At the r2SCAN+rVV10 level, the perovskite compound CaTiO3 ((110) film, 0% epitaxial strain, P-1 structure, pseudocubic cell with a ≤ b) (remark: this method missed its lab check; r2SCAN+rVV10 missed a lab check of how strain shifts anatase's soft mode) shows a soft-mode frequency along a of 76 cm-1, a soft-mode frequency along b of 60 cm-1, a soft-mode frequency along c of 60 cm-1, a soft-mode share of the ionic permittivity along a of 0.42, a soft-mode share of the ionic permittivity along b of 0.78 and a soft-mode share of the ionic permittivity along c of 0.39. At the rev-vdW-DF2 level, F loss from Ta(NH)F4* to give Ta(NH)F3* and F* on the N-terminated (10-11) facet of epsilon-TaN (remark: the barrier may be too low, as DFT didn't follow the whole path) shows a Ta-F distance in the transition state (breaking bond) of 2.49 Å, a magnitude of the transition state's imaginary frequency (rigid slab) of 46 cm-1, a net Bader charge on the adsorbate in the transition state of -1.17 e and a zero-point correction to the forward barrier of -0.05 eV. At the r2SCAN level, an H atom (neighbours In at 1.87 Å (which has 4 O), In at 2.10 Å (4 O); nearest O at 2.91 and 2.93 Å) at an O vacancy holding one H (charge +1; as H on metal; the missing O was bonded to 3 In; nearest metals In at 2.1 Å, In at 2.2 Å, In at 2.6 Å, Zn at 3.3 Å and Zn at 3.5 Å) in amorphous mixed oxide of indium, gallium and zinc in the atomic proportions 3:1:2 (remark: such values missed their lab check, which had only other elements; a learned potential made the glass) shows a quadrupole coupling C_Q of ²H of 0.050 MHz and a field-gradient asymmetry η of 0.16. According to LDA, Ga,Sc-codoped polar orthorhombic (Pca2_1) Hf0.5Zr0.5O2 with Ga on 3.12% and Sc on 3.12% of the cation sites and compensating vacancies on 1.56% of the O sites (stress-free, one Hf15Zr15GaScO63 SQS, homogeneous ferroelectric reversal, oxygen shifting across the cation planes via the Pbcm phase) (remark: not checked against measurements) has a switching barrier of 133.1 meV per formula unit, an energy of the reversed state relative to the start, with the dopants left in place of 0.0 meV per formula unit and a spontaneous polarization (half the charge switched along c) of 67.9 μC/cm². According to rev-vdW-DF2, CH3NH adsorbed on Sc/Si-terminated ScSi(010) (axes c < a < b) has a net Bader charge on the adsorbate of -0.72 e, a work function change on adsorption (one adsorbate per 1.16 nm²) of 0.01 eV and a highest harmonic wavenumber of the adsorbate of 3319 cm-1. According to HSE06 on r2SCAN geometries, a Zn atom (bonded to 4 O at 1.93 to 2.05 Å) in amorphous In-Ga-Zn oxide (In:Ga:Zn = 2:1:2) (defect-free, quenched sample 4) (remark: such values missed their lab check; a learned potential made the glass; the sign means little, as η is near 1) has a quadrupole coupling C_Q of ⁶⁷Zn of 17.8 MHz. According to r2SCAN+rVV10, polar orthorhombic (Pca21) HfO2 with Al on 6.25% of the cation sites and compensating vacancies on 1.56% of the O sites (stress-free, one quasi-random Hf30Al2O63 cell, uniform polarization reversal with oxygen crossing the cation planes, through Pbcm) has a volume per cation site (at the transition state) of 32.03 Å³ and a theoretical band gap (at the transition state) of 4.00 eV. According to r2SCAN+rVV10, a vacuum-separated ZrO2 (001) slab containing 6 cation planes and constructed from the non-centrosymmetric orthorhombic structure (space group Pca2_1) (polar axis [001], positive face: F⁻ added, negative face: O → F, 1 each per 27 Å²) (remark: not checked against measurements) has a spacing between cation layers 1 and 2 (counted from the polarization's positive face) of 2.406 Å, a spacing between cation layers 2 and 3 (counted from the polarization's positive face) of 2.521 Å, a spacing between cation layers 3 and 4 (counted from the polarization's positive face) of 2.525 Å, a spacing between cation layers 4 and 5 (counted from the polarization's positive face) of 2.553 Å and a spacing between cation layers 5 and 6 (counted from the polarization's positive face) of 2.516 Å. At the HSE06 level, vanadium (V, which isn't a vacancy) on In's site in bixbyite In2O3 (Ia-3) (in its lowest form at each charge) (remark: not checked against measurements) shows a change in formation energy at a hydrostatic volume change of -1.5% (charge +2, Fermi level at the valence band top) of -96 meV, a change in formation energy at a hydrostatic volume change of +1.5% (charge +2, Fermi level at the valence band top) of 82 meV, a change in formation energy at -2% biaxial strain in the (001) plane in the most favourable orientation (charge +2, Fermi level at the valence band top) of -111 meV, a change in formation energy at +2% biaxial strain in the (001) plane in the most favourable orientation (charge +2, Fermi level at the valence band top) of 91 meV, a change in formation energy at -1% strain under uniaxial stress along [110] in the most favourable orientation (charge +2, Fermi level at the valence band top) of -33 meV and a change in formation energy at +1% strain under uniaxial stress along [110] in the most favourable orientation (charge +2, Fermi level at the valence band top) of -16 meV. At the one-shot HSE06 on r2SCAN+rVV10 orbitals and geometries level, a (11-20) slab in vacuum with 10 cation layers cleaved from bulk wurtzite GaN (space group P6_3mc) (HF coverage of 3 per 29 Å² on each side) (remark: not checked against measurements; some molecules are loosely bound and turn easily; sensitive to the arrangement of H) shows a change in ionisation energy from the bare film (from the bulk band edge, mean of both faces) of 1.06 eV. According to DD-PBE0, a single F-for-O substitution in an amorphous oxide with cation composition In:Ga:Zn = 5:1:3 (oxygen position formerly bound to one zinc atom at 2.15 Å and three indium atoms at 2.07, 2.23 and 2.34 Å) (remark: a learned potential made the glass; not checked against measurements; one site in one model; may include the glass's own relaxation; includes a lasting rearrangement of the glass) has a transition level below conduction band (+1/-1) of -0.73 eV. According to transition-state theory on r2SCAN+rVV10, the reaction [CH3S]* + MoCl5 → Cl* + [CH3S]MoCl4* at a full inhibitor layer of methanethiol (bound by MeSH → CH3S* + ½ H2; 8.1 per nm²) on bare W(110) (1.48 nm² cell, gas at 10 Pa) (remark: not checked against measurements; a lower path may exist; a product has no bond to the surface, and might desorb; each molecule is taken to wait as the bound ion; from a constrained structure, not a true saddle; with estimated vibrations) has a log10 of the reverse rate constant in s⁻¹ (400 °C) of -3.3.